We ran r2SCAN+SOC on Ca2Pd4PAs3 [P-4m2] and found that its near-Fermi-level density of states (DOS, window half-width ≈ 0.4 eV) is 0.441 states/eV per atom.
When a neutral Cu vacancy (site 1 of 5) in Cu10InLa [Pmmm] (supercell size: 24 atoms) is calculated with SCAN+rVV10, the near-Fermi-level density of states (DOS, window half-width ≈ 0.4 eV) is 0.391 states/eV per atom.
When a neutral Si-on-Ge antisite (next to 3 Ge, 2 Si, 2 Ti and 3 V) in Ti3VGe4Si4 [C2] (36-atom cell) is calculated with SOGGA11, the near-Fermi-level density of states (DOS, window half-width ≈ 0.4 eV) is 0.362 states/eV per atom.
When a Mn atom occupying a Ni lattice site (site 3 of 7) in GeIrNi7Si7 [Pm] (dopant: Mn, 7.14%) is calculated with r2SCAN+rVV10, the near-Fermi-level density of states (DOS, window half-width ≈ 0.4 eV) is 0.295 states/eV per atom, the degree of spin polarisation around E_F is -9.66 %, the total spin moment per cell is 2.196 μB and the largest local magnetic moment (spin contribution) is 2.218 μB.
When a Mn atom occupying a Ni lattice site in NbNi2Zn3 [P4/mmm] (site fraction 1/8) is calculated with DFT (r2SCAN), the near-Fermi-level density of states (DOS, window half-width ≈ 0.4 eV) is 0.524 states/eV per atom, the degree of spin polarisation around E_F is -6.43 % and the largest local magnetic moment (spin contribution) is 3.822 μB.
We ran rVV10 on a neutral lattice vacancy in gold [R-3m] (supercell size: 27 atoms) (remark: doubtful) and found that its near-Fermi-level density of states (DOS, window half-width ≈ 0.4 eV) is 0.282 states/eV per atom.
When a neutral Cu vacancy in AuCu2Sn3 [R-3c] (supercell size: 24 atoms) is calculated with DFT-PBEsol, the near-Fermi-level density of states (DOS, window half-width ≈ 0.4 eV) is 0.354 states/eV per atom.
When a neutral Ru-on-Zn antisite in RuCu3Zn4 [P4/mmm] (32-atom cell) is calculated with OFR2, the near-Fermi-level density of states (DOS, window half-width ≈ 0.4 eV) is 0.421 states/eV per atom.
We ran DFT (r2SCAN) on CCoFe2Ga [P2/m] and found that its near-Fermi-level density of states (DOS, window half-width ≈ 0.4 eV) is 0.575 states/eV per atom, its degree of spin polarisation around E_F is -42.23 % and its largest local magnetic moment (spin contribution) is 2.155 μB.
We ran TM on a neutral Co-on-Al antisite (next to 10 Al and 1 Fe) in FeCoAl12 [Amm2] (28-atom cell) and found that its near-Fermi-level density of states (DOS, window half-width ≈ 0.4 eV) is 0.360 states/eV per atom.
When a Sr atom occupying a Ba lattice site in Ba4Fe3O12Pb [Im-3m] (site fraction 1/8) is calculated with DFT (r2SCAN), the near-Fermi-level density of states (DOS, window half-width ≈ 0.4 eV) is 0.104 states/eV per atom, the total spin moment per cell is 23.97 μB and the largest local magnetic moment (spin contribution) is 3.335 μB.
We ran HSE12s on a Ru atom occupying an Ir lattice site (site 1 of 3) in Ga3InIr4La2 [P-4m2] (dopant: Ru, 25%) and found that its near-Fermi-level density of states (DOS, window half-width ≈ 0.4 eV) is 0.372 states/eV per atom.
When Se substituting for S (site 5 of 8) in TaNb2WS8 [R3m] (1 in 24) is calculated with GFN1-xTB (tight binding) (remark: doubtful: it relaxed to a cell whose proportions differ from the given one's by over 8%), the near-Fermi-level density of states (DOS, window half-width ≈ 0.4 eV) is 0.699 states/eV per atom.
We ran DFT-PBEsol on MnFe14Ga [Cmmm] and found that its near-Fermi-level density of states (DOS, window half-width ≈ 0.4 eV) is 0.993 states/eV per atom, its degree of spin polarisation around E_F is 24.98 % and its largest local magnetic moment (spin contribution) is 2.260 μB.
We ran BEEF-vdW on an O atom occupying a N lattice site (site 8 of 8) in Hf2N8TaZr5 [P1] (site fraction 1/16) and found that its near-Fermi-level density of states (DOS, window half-width ≈ 0.4 eV) is 0.296 states/eV per atom.
When a neutral Ag vacancy (next to 8 Ag and 4 Al) in Ag3Al [C2/c] (supercell size: 32 atoms) is calculated with DFT (LDA), the near-Fermi-level density of states (DOS, window half-width ≈ 0.4 eV) is 0.303 states/eV per atom.
When La2Ag2Al3 [C2/m] is calculated with DFT (LDA), the near-Fermi-level density of states (DOS, window half-width ≈ 0.4 eV) is 0.634 states/eV per atom.
When BaGaPd2 [Pmmn] is calculated with DFT (r2SCAN), the near-Fermi-level density of states (DOS, window half-width ≈ 0.4 eV) is 0.361 states/eV per atom.
We ran DFT (r2SCAN) on a neutral Ir vacancy in Ir3W [Pm-3m] (supercell size: 32 atoms) and found that its near-Fermi-level density of states (DOS, window half-width ≈ 0.4 eV) is 0.642 states/eV per atom.
We ran DFT-PBEsol on Sc6Ir5Pt [Cmmm] and found that its near-Fermi-level density of states (DOS, window half-width ≈ 0.4 eV) is 0.370 states/eV per atom.
We ran DFT (r2SCAN) on a Ga atom occupying a Co lattice site (site 1 of 3) in B4Co3Fe [Pm] (site fraction 1/12) and found that its near-Fermi-level density of states (DOS, window half-width ≈ 0.4 eV) is 0.386 states/eV per atom, its degree of spin polarisation around E_F is -11.62 %, its total spin moment per cell is 3.304 μB and its largest local magnetic moment (spin contribution) is 1.630 μB.
When Au2Y [I4/mmm] is calculated with mBEEF, the near-Fermi-level density of states (DOS, window half-width ≈ 0.4 eV) is 0.351 states/eV per atom.
When Sc2Hf2Zr [R-3m] is calculated with hybrid DFT (HSE06), the near-Fermi-level density of states (DOS, window half-width ≈ 0.4 eV) is 1.119 states/eV per atom.
We ran hybrid DFT (HSE06) on a neutral Si vacancy (site 4 of 10) in Ge3Si10Sn [R3m] (supercell size: 42 atoms) and found that its near-Fermi-level density of states (DOS, window half-width ≈ 0.4 eV) is 0.113 states/eV per atom.